Calculated properties

SCAN gives WAs in Cmcm a DOS within ~0.4 eV of E_F of 0.521 states/eV per atom.

LDA gives In3B3N4As2 in Amm2 a DOS within ~0.4 eV of E_F of 0.182 states/eV per atom.

LDA gives Y2AsSb in P63/mmc a DOS within ~0.4 eV of E_F of 0.234 states/eV per atom.

PBEsol predicts that Ta2Nb2GeP7 in P1 has a DOS within ~0.4 eV of E_F of 0.309 states/eV per atom.